r2SCAN+U and PBEsol+U gives In3VO6 (R-3) a total (electronic + ionic) dielectric constant of 12.4.
PBEsol+U gives Ba5Ir2O10 (C2221) a total (electronic + ionic) dielectric constant of 26.8.
r²SCAN gives Ag2BeSiS4 (I-4) a total (electronic + ionic) dielectric constant of 8.4.
In experiments on ZrO2 (phase not stated), the static permittivity is 25 (gate dielectric). r²SCAN gives ZrO2 (Pca21) a total (electronic + ionic) dielectric constant of 25.8.
r2SCAN and HSE06 gives BaCu(SeO3)2 (C2/c) a total (electronic + ionic) dielectric constant of 7.5.
r2SCAN and PBEsol+U gives AlIn2MnS6 (#15) a total (electronic + ionic) dielectric constant of 20.7.
r2SCAN and r2SCAN+rVV10 predicts that Bi4Te3Se3 (#160) has a total (electronic + ionic) dielectric constant of 62.6.
r2SCAN and r2SCAN+rVV10 gives C4H10CaN2O5 (#2) a total (electronic + ionic) dielectric constant of 4.9.